| formula | space group | case | theory | remark | result |
|---|---|---|---|---|---|
| D022 zirconium trialuminide | - | neutral aluminum vacancy defect (site 2 of 2), 36-site supercell | DFT-PBE | - | mean outward NN displacement Δr around the defect -0.012 angstrom; max. displacement of host atoms 0.044 angstrom |
| Mn₂IrGe | F4̄3m | (110) surface, 6.2-Å-thick slab | DFT (LDA) | doubtful | mean density of states in a window of roughly ±0.2 eV centred on EF 1.066 states/eV per atom; spin polarisation near the Fermi level -2.89 %; maximum atom-resolved spin moment 3.188 Bohr magnetons |
| SnSi₄C₅ | I4̄ | boron-on-carbon substitution (next to 4 Si), on 1 of 20 sublattice sites | DFT-PBE | doubtful | cell spin magnetic moment 0.000 Bohr magnetons; maximum atom-resolved spin moment 0.000 Bohr magnetons |
| Al2AsSb | P1 | neutral Sb vacancy (site 3 of 3), 24-atom cell, from the pure elements | DFT-PBE | - | ΔEf 2.99 eV |
| Ag₂AlGaSe₂Te₂ | C2 | - | DFT-PBE | doubtful: it includes the strain energy of another functional's geometry | alloy formation enthalpy from the I212121 parent compounds AgAlSeTe and AgGaSeTe 0.949 meV atom⁻¹ |
| Ta2PdS6 | C2/m | neutral Pd interstitial, 27-atom cell | DFT (LDA) | - | mean density of states in a window of roughly ±0.4 eV centred on EF 0.231 states/eV per atom |
| InAlO₃ | R3c | - | DFT-PBE | - | average electron effective mass 0.27 m₀ |
| ZrSn₃Se₃S₅ | P1 | - | PET-MAD-S 1.6+D3(BJ) (machine-learned potential) | - | mean atomic volume 24.2 Å^3/atom |